Silver on the aluminum site (Ag_Al) in w-aluminum nitride (charge -1, spin 1/2, about C3v symmetry, nucleus: Al with 4 N at 1.86 to 1.91 Å, 1.86 Å from the atom with the most spin, mean of 3 alike) was studied in r²SCAN on HSE06 geometries (remark: the isotropic part lacks core polarization), where its isotropic ²⁷Al hyperfine coupling a equals -14.7 MHz and its axial ²⁷Al hyperfine coupling b (A∥ = a + 2b) equals 0.35 MHz. Hydrogen in an interstitial position paired with zirconium on the aluminum site (H_i–Zr_Al) in α-aluminum oxide (R-3c, #167) (charge -1, spin 1/2, about C1 symmetry, nucleus: Al with 6 O at 1.83 to 1.98 Å, 3.66 Å from the atom with the most spin) was studied in r²SCAN on HSE06 geometries (remark: the isotropic part lacks core polarization), where its isotropic ²⁷Al hyperfine coupling a equals 11.0 MHz and its axial ²⁷Al hyperfine coupling b (A∥ = a + 2b) equals 0.64 MHz.